Q: What does LDA give for nickel germanide (space group P4/nmm, no. 129) (-1.5% (110) biaxial strain)?
A: The density of states within about 0.2 eV of the Fermi level is 0.329 states/eV per atom and the mean Fermi velocity is 5.616 10⁵ m/s.